First-principles data

- SrMg4GeSb2 (R-3m, No. 166): r²SCAN magnetization M 0.00 Bohr magnetons per atom
- Ra2FeTiO6 (radium iron titanium oxide) (R-3m, No. 166): r²SCAN magnetization M 0.00 Bohr magnetons per atom
- Li3Ni2GaGe2 (lithium nickel gallium germanide) (R3m, No. 160): r²SCAN magnetization M 0.00 Bohr magnetons per atom
- CrSi2 (chromium silicide) (Fddd, No. 70): r²SCAN magnetization M 0.00 Bohr magnetons per atom
- GeAsS (P3m1): r²SCAN+D4 magnetization M 0.00 Bohr magnetons per atom
- MoI3 (molybdenum iodide) (Pmmn, No. 59): r²SCAN+D4 magnetization M 0.00 Bohr magnetons per atom
- FeNbBr8 (iron niobium bromide) (Cmcm, No. 63): r²SCAN+rVV10 magnetization M 0.00 Bohr magnetons per atom
- NiCr2O6 (P42/mnm): r²SCAN magnetization M 0.44 Bohr magnetons per atom
- Al2BAs3 (Cc, No. 9): HSEsol magnetization M 0.00 Bohr magnetons per atom
- AgHgAuS2 (silver mercury gold sulfide) (P21, No. 4): r²SCAN magnetization M 0.00 Bohr magnetons per atom
- KVTeO6 (P3, No. 143): r²SCAN+rVV10 magnetization M 0.00 Bohr magnetons per atom
- LuAgF4 (Cm): HSE06 magnetization M 0.00 Bohr magnetons per atom
- Mn-Fe-Ir compound Mn2FeIr5 (P4/mmm, No. 123): r²SCAN magnetization M 0.00 Bohr magnetons per atom
- CaMn2SnS6 (C2/m): r²SCAN magnetization M 0.00 Bohr magnetons per atom
- LiCoMoCl6 (Pnn2): r²SCAN+rVV10 magnetization M 0.00 Bohr magnetons per atom
- La2O(CN2)2 (C2/c, No. 15): PBE magnetization M 0.00 Bohr magnetons per atom